With rev-vdW-DF2, we obtain for solid Cu3(C5HF6N2)3 (C5HF6N2 has SMILES FC(F)(F)c1cc(C(F)(F)F)[n-]n1) (molecular crystal, SG P-1, 2 f.u./primitive cell) (remark: this method missed its lab check on differences between like compounds; melting and decomposition are ignored; this method overstates metal-organics' vapor pressures, on average over tenfold; a very soft mode may overstate the entropy and pressure; this functional's sublimation energies depend on the pseudopotentials) a decadic logarithm of the saturation pressure p_sat in Pa at 25 °C of -6.0, a decadic logarithm of the saturation pressure p_sat in Pa at 100 °C of -0.8, a decadic logarithm of the saturation pressure p_sat in Pa at 150 °C of 1.7, a decadic logarithm of the saturation pressure p_sat in Pa at 200 °C of 3.5 and a sublimation point at 1 Torr of 435 K.

With r2SCAN+rVV10//rev-vdW-DF2, we obtain for solid Cu(C5H2F7N2)2 (C5H2F7N2 has SMILES N=C(C(F)=C([NH-])C(F)(F)F)C(F)(F)F) (molecular crystal, SG P21/c, 2 f.u./primitive cell) (remark: the same calculation in rev-vdW-DF2 missed its lab check on differences between like compounds; melting and decomposition are ignored) a decadic logarithm of the saturation pressure p_sat in Pa at 25 °C of -8.7, a decadic logarithm of the saturation pressure p_sat in Pa at 50 °C of -6.5, a decadic logarithm of the saturation pressure p_sat in Pa at 100 °C of -3.2, a decadic logarithm of the saturation pressure p_sat in Pa at 150 °C of -0.6 and a sublimation point at 1 Torr of 496 K.

With r2SCAN-D4//rev-vdW-DF2, we obtain for Mo(C6H6)(CO)3(cr) (molecular crystal, SG P21/m, 2 f.u./primitive cell) (remark: the same calculation in rev-vdW-DF2 missed its lab check on differences between like compounds; melting and decomposition are ignored; this method overstates metal-organics' vapor pressures, on average over tenfold; a very soft mode may overstate the entropy and pressure) a decadic logarithm of the saturation pressure p_sat in Pa at 25 °C of -2.2, a decadic logarithm of the saturation pressure p_sat in Pa at 75 °C of 0.3, a decadic logarithm of the saturation pressure p_sat in Pa at 125 °C of 2.2, a decadic logarithm of the saturation pressure p_sat in Pa at 175 °C of 3.6 and a sublimation point at 1 Torr of 396 K.

Calculations on solid Cu(hfac)2 (molecular solid, P-1, 1 f.u. per primitive cell) with r2SCAN-D4//rev-vdW-DF2 (remark: the same calculation in rev-vdW-DF2 missed its lab check on differences between like compounds; melting and decomposition are ignored; this method overstates metal-organics' vapor pressures, on average over tenfold; a very soft mode may overstate the entropy and pressure) yield a decadic logarithm of the saturation pressure p_sat in Pa at 0 °C of -2.8, a decadic logarithm of the saturation pressure p_sat in Pa at 25 °C of -1.0, a decadic logarithm of the saturation pressure p_sat in Pa at 50 °C of 0.6, a decadic logarithm of the saturation pressure p_sat in Pa at 100 °C of 3.0 and a sublimation point at 1 Torr of 353 K.

With r2SCAN+rVV10//rev-vdW-DF2, we obtain for the solid [Ru(acac)3] complex (ordered representation of a disordered molecular crystal, in space group P21/c, primitive cell containing 4 formula units) (remark: the same calculation in rev-vdW-DF2 missed its lab check on differences between like compounds; melting and decomposition are ignored; the crystal's vibrations may need more k-points) a decadic logarithm of the saturation pressure p_sat in Pa at 25 °C of -7.0, a decadic logarithm of the saturation pressure p_sat in Pa at 100 °C of -1.8, a decadic logarithm of the saturation pressure p_sat in Pa at 150 °C of 0.6, a decadic logarithm of the saturation pressure p_sat in Pa at 200 °C of 2.5 and a sublimation point at 1 Torr of 461 K.

With r2SCAN+rVV10//rev-vdW-DF2, we obtain for solid C4H16B2N2 (SMILES C[N+]1(C)[BH2-][N+](C)(C)[BH2-]1) (molecular solid, P-1, 1 f.u. per primitive cell) (remark: the same calculation in rev-vdW-DF2 missed its lab check on differences between like compounds; melting and decomposition are ignored) a decadic logarithm of the saturation pressure p_sat in Pa at -25 °C of -0.1, a decadic logarithm of the saturation pressure p_sat in Pa at 25 °C of 2.4, a decadic logarithm of the saturation pressure p_sat in Pa at 75 °C of 4.1 and a sublimation point at 1 Torr of 292 K.

Calculations on solid Ti(C8H11)Br3 (C8H11 has SMILES Cc1cc[c-](C)c1C) (molecular crystal, space group P-1, 2 formula units per primitive cell) with r2SCAN+rVV10//rev-vdW-DF2 (remark: the same calculation in rev-vdW-DF2 missed its lab check on differences between like compounds; melting and decomposition are ignored) yield a decadic logarithm of the saturation pressure p_sat in Pa at 25 °C of -2.5, a decadic logarithm of the saturation pressure p_sat in Pa at 75 °C of 0.1, a decadic logarithm of the saturation pressure p_sat in Pa at 125 °C of 2.1, a decadic logarithm of the saturation pressure p_sat in Pa at 175 °C of 3.5 and a sublimation point at 1 Torr of 400 K.

Calculations on BiI3(cr) (layered crystal, R-3, 2 formula units in the primitive cell) with r2SCAN-D4//rev-vdW-DF2 (remark: the same calculation in rev-vdW-DF2 missed its lab check on differences between like compounds; melting and decomposition are ignored) yield a decadic logarithm of the saturation pressure p_sat in Pa at 25 °C of -8.1, a decadic logarithm of the saturation pressure p_sat in Pa at 300 °C of 2.8, a decadic logarithm of the saturation pressure p_sat in Pa at 350 °C of 3.7, a decadic logarithm of the saturation pressure p_sat in Pa at 400 °C of 4.5 and a sublimation point at 1 Torr of 542 K.

Calculations on solid Cu(C7H11N2)2 (C7H11N2 has SMILES CC([NH-])=CC1=NCCC1) (molecular crystal, SG P-1, 2 f.u./primitive cell) with rev-vdW-DF2 (remark: this method missed its lab check on differences between like compounds; melting and decomposition are ignored; this method overstates metal-organics' vapor pressures, on average over tenfold; this functional's sublimation energies depend on the pseudopotentials) yield a decadic logarithm of the saturation pressure p_sat in Pa at 25 °C of -5.9, a decadic logarithm of the saturation pressure p_sat in Pa at 125 °C of 0.2, a decadic logarithm of the saturation pressure p_sat in Pa at 175 °C of 2.2, a decadic logarithm of the saturation pressure p_sat in Pa at 225 °C of 3.8 and a sublimation point at 1 Torr of 447 K.

With PBE0-D4//rev-vdW-DF2, we obtain for solid In(CH2tBu)2(acac) (CH2tBu has SMILES CC(C)(C)[CH2-]) (molecular crystal, SG P-1, 2 f.u./primitive cell) (remark: the same calculation in rev-vdW-DF2 missed its lab check on differences between like compounds; melting and decomposition are ignored; this method overstates metal-organics' vapor pressures, on average over tenfold) a decadic logarithm of the saturation pressure p_sat in Pa at 25 °C of 0.6, a decadic logarithm of the saturation pressure p_sat in Pa at 50 °C of 1.9, a decadic logarithm of the saturation pressure p_sat in Pa at 100 °C of 4.1, a decadic logarithm of the saturation pressure p_sat in Pa at 150 °C of 5.8 and a sublimation point at 1 Torr of 327 K.

With PBE0-D4//rev-vdW-DF2, we obtain for solid Zn2(C10H24N3O)2(Et)2 (C10H24N3O has SMILES CN(C)CC([O-])(CN(C)C)CN(C)C) (molecular solid, P-1, 1 f.u. per primitive cell) (remark: the same calculation in rev-vdW-DF2 missed its lab check on differences between like compounds; melting and decomposition are ignored; this method overstates metal-organics' vapor pressures, on average over tenfold) a decadic logarithm of the saturation pressure p_sat in Pa at 25 °C of -2.4, a decadic logarithm of the saturation pressure p_sat in Pa at 100 °C of 1.7, a decadic logarithm of the saturation pressure p_sat in Pa at 150 °C of 3.7, a decadic logarithm of the saturation pressure p_sat in Pa at 200 °C of 5.3 and a sublimation point at 1 Torr of 382 K.

With r2SCAN+rVV10//rev-vdW-DF2, we obtain for solid Sn(C6H11S)4 (C6H11S has SMILES [S-]C1CCCCC1) (molecular crystal, SG P42/n, 2 f.u./primitive cell) (remark: the same calculation in rev-vdW-DF2 missed its lab check on differences between like compounds; melting and decomposition are ignored; a very soft mode may overstate the entropy and pressure) a decadic logarithm of the saturation pressure p_sat in Pa at 25 °C of -10.0, a decadic logarithm of the saturation pressure p_sat in Pa at 175 °C of 0.5, a decadic logarithm of the saturation pressure p_sat in Pa at 225 °C of 2.6, a decadic logarithm of the saturation pressure p_sat in Pa at 275 °C of 4.3 and a sublimation point at 1 Torr of 485 K.

With r2SCAN+rVV10//rev-vdW-DF2, we obtain for solid Al3(NMe2)3H6 (molecular crystal, space group P21/c, 4 formula units per primitive cell) (remark: the same calculation in rev-vdW-DF2 missed its lab check on differences between like compounds; melting and decomposition are ignored) a decadic logarithm of the saturation pressure p_sat in Pa at 25 °C of -2.3, a decadic logarithm of the saturation pressure p_sat in Pa at 100 °C of 1.1, a decadic logarithm of the saturation pressure p_sat in Pa at 150 °C of 2.7, a decadic logarithm of the saturation pressure p_sat in Pa at 200 °C of 4.0 and a sublimation point at 1 Torr of 403 K.

Calculations on solid Ru(C6H4N)(C5H5) (C6H4N has SMILES [N-]=C=C1C=CC=C1) (molecular crystal, space group P212121, 4 formula units per primitive cell, hypothetical packing copied from the Fe analogue) with PBE0-D4//rev-vdW-DF2 (remark: the same calculation in rev-vdW-DF2 missed its lab check on differences between like compounds; melting and decomposition are ignored; this method overstates metal-organics' vapor pressures, on average over tenfold) yield a decadic logarithm of the saturation pressure p_sat in Pa at 25 °C of -0.2, a decadic logarithm of the saturation pressure p_sat in Pa at 50 °C of 1.0, a decadic logarithm of the saturation pressure p_sat in Pa at 100 °C of 3.0, a decadic logarithm of the saturation pressure p_sat in Pa at 150 °C of 4.4 and a sublimation point at 1 Torr of 350 K.

With PBE0-D4//rev-vdW-DF2, we obtain for the solid compound Ga(C5H11N)Cl3 (C5H11N denotes the species with SMILES C1CCNCC1) (molecular crystal, SG P-1, 2 f.u./primitive cell) (remark: the same calculation in rev-vdW-DF2 missed its lab check on differences between like compounds; melting and decomposition are ignored; this method overstates metal-organics' vapor pressures, on average over tenfold) a decadic logarithm of the saturation pressure p_sat in Pa at 25 °C of -3.8, a decadic logarithm of the saturation pressure p_sat in Pa at 125 °C of 0.9, a decadic logarithm of the saturation pressure p_sat in Pa at 175 °C of 2.5, a decadic logarithm of the saturation pressure p_sat in Pa at 225 °C of 3.7 and a sublimation point at 1 Torr of 435 K.

Calculations on Nb2Br10(cr) (molecular solid, P-1, 1 f.u. per primitive cell) with PBE0-D4//rev-vdW-DF2 (remark: the same calculation in rev-vdW-DF2 missed its lab check on differences between like compounds; melting and decomposition are ignored) yield a decadic logarithm of the saturation pressure p_sat in Pa at 25 °C of -1.4, a decadic logarithm of the saturation pressure p_sat in Pa at 75 °C of 0.9, a decadic logarithm of the saturation pressure p_sat in Pa at 125 °C of 2.7, a decadic logarithm of the saturation pressure p_sat in Pa at 175 °C of 4.0 and a sublimation point at 1 Torr of 381 K.

With PBE0-D4//rev-vdW-DF2, we obtain for solid Co(C9H15O2)3 (C9H15O2 has SMILES CCCCC(C(C)=O)=C(C)[O-]) (molecular crystal, SG P-1, 2 f.u./primitive cell) (remark: the same calculation in rev-vdW-DF2 missed its lab check on differences between like compounds; melting and decomposition are ignored; this method overstates metal-organics' vapor pressures, on average over tenfold; a very soft mode may overstate the entropy and pressure) a decadic logarithm of the saturation pressure p_sat in Pa at 25 °C of -6.7, a decadic logarithm of the saturation pressure p_sat in Pa at 200 °C of 3.8, a decadic logarithm of the saturation pressure p_sat in Pa at 250 °C of 5.5, a decadic logarithm of the saturation pressure p_sat in Pa at 300 °C of 6.9 and a sublimation point at 1 Torr of 432 K.

Calculations on solid Y(C5HMe4)3 (C5HMe4 has SMILES Cc1c(C)c(C)[cH-]c1C) (molecular crystal, SG R-3, 2 f.u./primitive cell) with r2SCAN+rVV10//rev-vdW-DF2 (remark: the same calculation in rev-vdW-DF2 missed its lab check on differences between like compounds; melting and decomposition are ignored) yield a decadic logarithm of the saturation pressure p_sat in Pa at 25 °C of -9.8, a decadic logarithm of the saturation pressure p_sat in Pa at 200 °C of 0.1, a decadic logarithm of the saturation pressure p_sat in Pa at 250 °C of 1.7, a decadic logarithm of the saturation pressure p_sat in Pa at 300 °C of 3.1 and a sublimation point at 1 Torr of 537 K.

Calculations on solid Ga2(mmp)2(Me)4 (molecular solid in P21/c, primitive cell of 2 formula units, assumed to pack like the corresponding indium compound) with PBE0-D4//rev-vdW-DF2 (remark: the same calculation in rev-vdW-DF2 missed its lab check on differences between like compounds; melting and decomposition are ignored; this method overstates metal-organics' vapor pressures, on average over tenfold) yield a decadic logarithm of the saturation pressure p_sat in Pa at 25 °C of 0.1, a decadic logarithm of the saturation pressure p_sat in Pa at 50 °C of 1.5, a decadic logarithm of the saturation pressure p_sat in Pa at 100 °C of 3.6, a decadic logarithm of the saturation pressure p_sat in Pa at 150 °C of 5.3 and a sublimation point at 1 Torr of 336 K.

Calculations on solid Cr(C8H10)(CO)3 (C8H10 has SMILES Cc1cccc(C)c1) (molecular crystal, SG P21/m, 2 f.u./primitive cell) with r2SCAN-D4//rev-vdW-DF2 (remark: the same calculation in rev-vdW-DF2 missed its lab check on differences between like compounds; melting and decomposition are ignored; this method overstates metal-organics' vapor pressures, on average over tenfold) yield a decadic logarithm of the saturation pressure p_sat in Pa at 25 °C of -1.0, a decadic logarithm of the saturation pressure p_sat in Pa at 50 °C of 0.3, a decadic logarithm of the saturation pressure p_sat in Pa at 100 °C of 2.4, a decadic logarithm of the saturation pressure p_sat in Pa at 150 °C of 4.0 and a sublimation point at 1 Torr of 366 K.

With rev-vdW-DF2, we obtain for Ta4F20(cr) (molecular solid, C2/m, 1 f.u. per primitive cell) (remark: this method missed its lab check on differences between like compounds; melting and decomposition are ignored; a very soft mode may overstate the entropy and pressure; this functional's sublimation energies depend on the pseudopotentials) a decadic logarithm of the saturation pressure p_sat in Pa at 0 °C of -1.5, a decadic logarithm of the saturation pressure p_sat in Pa at 25 °C of 0.4, a decadic logarithm of the saturation pressure p_sat in Pa at 50 °C of 2.0, a decadic logarithm of the saturation pressure p_sat in Pa at 100 °C of 4.5 and a sublimation point at 1 Torr of 326 K.

Calculations on solid C3H6F5NOSi (SMILES C[N+]1(C)O[Si-]1(F)(F)C(F)(F)F) (molecular crystal, space group Pnma, 4 formula units per primitive cell) with rev-vdW-DF2 (remark: this method missed its lab check on differences between like compounds; melting and decomposition are ignored; the molecule's bonding changes as it leaves the crystal; this functional's sublimation energies depend on the pseudopotentials) yield a decadic logarithm of the saturation pressure p_sat in Pa at -50 °C of -1.2, a decadic logarithm of the saturation pressure p_sat in Pa at 0 °C of 1.7, a decadic logarithm of the saturation pressure p_sat in Pa at 25 °C of 2.8, a decadic logarithm of the saturation pressure p_sat in Pa at 50 °C of 3.7 and a sublimation point at 1 Torr of 283 K.

With r2SCAN-D4//rev-vdW-DF2, we obtain for solid Zr(C4H9Se)2(C5H5)2 (C4H9Se has SMILES CC(C)(C)[Se-]) (molecular crystal, space group P41212, 4 formula units per primitive cell) (remark: the same calculation in rev-vdW-DF2 missed its lab check on differences between like compounds; melting and decomposition are ignored; this method overstates metal-organics' vapor pressures, on average over tenfold) a decadic logarithm of the saturation pressure p_sat in Pa at 25 °C of -2.9, a decadic logarithm of the saturation pressure p_sat in Pa at 150 °C of 3.1, a decadic logarithm of the saturation pressure p_sat in Pa at 200 °C of 4.6, a decadic logarithm of the saturation pressure p_sat in Pa at 250 °C of 5.8 and a sublimation point at 1 Torr of 397 K.

Calculations on solid Hf(C5H4Me)2Cl2 (molecular crystal, space group Pnma, Z = 4) with r2SCAN+rVV10//rev-vdW-DF2 (remark: the same calculation in rev-vdW-DF2 missed its lab check on differences between like compounds; melting and decomposition are ignored) yield a decadic logarithm of the saturation pressure p_sat in Pa at 25 °C of -4.9, a decadic logarithm of the saturation pressure p_sat in Pa at 100 °C of -0.6, a decadic logarithm of the saturation pressure p_sat in Pa at 150 °C of 1.4, a decadic logarithm of the saturation pressure p_sat in Pa at 200 °C of 2.9 and a sublimation point at 1 Torr of 446 K.

With rev-vdW-DF2, we obtain for solid Ge3NH9 (SMILES [GeH3][N]([GeH3])[GeH3]) (molecular solid in P-1, primitive cell of 2 formula units, assumed to pack like the corresponding silicon compound) (remark: this method missed its lab check on differences between like compounds; melting and decomposition are ignored; this functional's sublimation energies depend on the pseudopotentials) a decadic logarithm of the saturation pressure p_sat in Pa at -125 °C of -2.3, a decadic logarithm of the saturation pressure p_sat in Pa at -75 °C of 2.1, a decadic logarithm of the saturation pressure p_sat in Pa at -25 °C of 4.6, a decadic logarithm of the saturation pressure p_sat in Pa at 25 °C of 6.3 and a sublimation point at 1 Torr of 199 K.

Calculations on solid Hf(C5H4SiMe3)(C7H7) (C5H4SiMe3 has SMILES C[Si](C)(C)c1cc[cH-]c1, C7H7 has SMILES C1=CC=C[CH-]C=C1) (molecular crystal, space group P21/c, 4 formula units per primitive cell, hypothetical packing copied from the Zr analogue) with PBE0-D4//rev-vdW-DF2 (remark: the same calculation in rev-vdW-DF2 missed its lab check on differences between like compounds; melting and decomposition are ignored; this method overstates metal-organics' vapor pressures, on average over tenfold) yield a decadic logarithm of the saturation pressure p_sat in Pa at 25 °C of -0.1, a decadic logarithm of the saturation pressure p_sat in Pa at 75 °C of 2.3, a decadic logarithm of the saturation pressure p_sat in Pa at 125 °C of 4.1, a decadic logarithm of the saturation pressure p_sat in Pa at 175 °C of 5.5 and a sublimation point at 1 Torr of 344 K.

Calculations on solid Cu2(C6H10)2(C2O4) (C6H10 has SMILES CCC#CCC, C2O4 has SMILES O=C([O-])C(=O)[O-]) (molecular crystal, SG P21/c, 2 f.u./primitive cell) with PBE0-D4//rev-vdW-DF2 (remark: the same calculation in rev-vdW-DF2 missed its lab check on differences between like compounds; melting and decomposition are ignored; this method overstates metal-organics' vapor pressures, on average over tenfold) yield a decadic logarithm of the saturation pressure p_sat in Pa at 25 °C of -7.4, a decadic logarithm of the saturation pressure p_sat in Pa at 150 °C of 0.9, a decadic logarithm of the saturation pressure p_sat in Pa at 200 °C of 3.0, a decadic logarithm of the saturation pressure p_sat in Pa at 250 °C of 4.6 and a sublimation point at 1 Torr of 451 K.

Calculations on GeCl4(cr) (molecular crystal, SG P21/c, 4 f.u./primitive cell) with r2SCAN+rVV10//rev-vdW-DF2 (remark: the same calculation in rev-vdW-DF2 missed its lab check on differences between like compounds; melting and decomposition are ignored) yield a decadic logarithm of the saturation pressure p_sat in Pa at -100 °C of -1.2, a decadic logarithm of the saturation pressure p_sat in Pa at -50 °C of 2.1, a decadic logarithm of the saturation pressure p_sat in Pa at 0 °C of 4.1, a decadic logarithm of the saturation pressure p_sat in Pa at 25 °C of 4.8 and a sublimation point at 1 Torr of 224 K.

With PBE0-D4//rev-vdW-DF2, we obtain for BCl3(cr) (molecular crystal, SG P63/m, 2 f.u./primitive cell) (remark: the same calculation in rev-vdW-DF2 missed its lab check on differences between like compounds; melting and decomposition are ignored) a decadic logarithm of the saturation pressure p_sat in Pa at -150 °C of -2.4, a decadic logarithm of the saturation pressure p_sat in Pa at -100 °C of 2.1, a decadic logarithm of the saturation pressure p_sat in Pa at -50 °C of 4.6, a decadic logarithm of the saturation pressure p_sat in Pa at 25 °C of 6.7 and a sublimation point at 1 Torr of 173 K.

With PBE0-D4//rev-vdW-DF2, we obtain for solid W4Cl16S4 (molecular crystal, space group P21/c, 2 formula units per primitive cell) (remark: the same calculation in rev-vdW-DF2 missed its lab check on differences between like compounds; melting and decomposition are ignored) a decadic logarithm of the saturation pressure p_sat in Pa at 0 °C of -1.6, a decadic logarithm of the saturation pressure p_sat in Pa at 25 °C of -0.2, a decadic logarithm of the saturation pressure p_sat in Pa at 50 °C of 1.0, a decadic logarithm of the saturation pressure p_sat in Pa at 100 °C of 2.8 and a sublimation point at 1 Torr of 353 K.

Calculations on solid C4H9F3Si (SMILES C[Si](C)(C)C(F)(F)F) (molecular crystal, SG P21/m, 2 f.u./primitive cell) with rev-vdW-DF2 (remark: this method missed its lab check on differences between like compounds; melting and decomposition are ignored; this functional's sublimation energies depend on the pseudopotentials) yield a decadic logarithm of the saturation pressure p_sat in Pa at -100 °C of -1.4, a decadic logarithm of the saturation pressure p_sat in Pa at -50 °C of 2.1, a decadic logarithm of the saturation pressure p_sat in Pa at 0 °C of 4.3, a decadic logarithm of the saturation pressure p_sat in Pa at 25 °C of 5.1 and a sublimation point at 1 Torr of 223 K.

With rev-vdW-DF2, we obtain for solid Cu2(C7H12N3)2 (C7H12N3 has SMILES C1CN=C2[N-]CCCN2C1) (molecular crystal, SG P21/c, 2 f.u./primitive cell) (remark: this method missed its lab check on differences between like compounds; melting and decomposition are ignored; this method overstates metal-organics' vapor pressures, on average over tenfold; a very soft mode may overstate the entropy and pressure; this functional's sublimation energies depend on the pseudopotentials) a decadic logarithm of the saturation pressure p_sat in Pa at 25 °C of -11.9, a decadic logarithm of the saturation pressure p_sat in Pa at 250 °C of 0.6, a decadic logarithm of the saturation pressure p_sat in Pa at 300 °C of 2.1, a decadic logarithm of the saturation pressure p_sat in Pa at 350 °C of 3.3 and a sublimation point at 1 Torr of 575 K.